Q: What does r2SCAN+rVV10 give for a surface Ir atom (bonded to 9 Ir, and to Mo of the adsorbate; level with the adsorbate-free surface's top heavy atom) beside intact adsorbed MoOCl4 on Ir(111) (clean surface) (coverage 0.98 × 10¹⁴ cm⁻²) (remark: partly dissociated, with a bond stretched by over 18%; at best metastable, as a reacted form is lower)?
A: The shortest Ir-Ir bond distance is 2.69 Å, the upper end of the Ir–Ir bond-length range is 2.83 Å and the distance from surface Ir to the bonded Mo atom of the adsorbate is 2.49 Å.